Simulation summary

Q: What does r2SCAN give for cadmium hydroxychloride (space group P6$_3$mc)?
A: The electronic part of the relative permittivity at the r²SCAN level is 3.40.

Task: estimate the r2SCAN result for CdZnO$_2$ (cadmium zinc oxide) (space group I$\bar{4}$2d).
Answer: electronic part of the relative permittivity at the r²SCAN level 6.36

Q: What does r2SCAN give for LiGeBr$_3$ (space group R$\bar{3}$)?
A: The electronic part of the relative permittivity at the r²SCAN level is 4.63.

Task: estimate the r2SCAN result for NaThMnH$_6$ (sodium thorium manganese hydride) (space group F$\bar{4}$3m).
Answer: electronic part of the relative permittivity at the r²SCAN level 6.78